{"compound": "La2ScInO6", "space_group": "P21/c", "system": "biaxial ε∥ = -1.2%, (001) plane", "method": "vdW-DF-C09", "calculated band gap [eV]": 4.30}